Compound & Case & Method & NQCC of ¹¹⁵In [MHz] & net spin within the atom's Voronoi cell [electrons] \\
\hline
c-In2O3 & nitrogen atom occupying an oxygen lattice site, charge +2, spin 1/2, about C1 symmetry, nucleus: In with 5 O at 2.14 to 2.19 Å and 1 N at 2.29 Å, 2.29 Å from the atom with the most spin & PBEsol on HSE06 geometries & 121 & -0.001 \\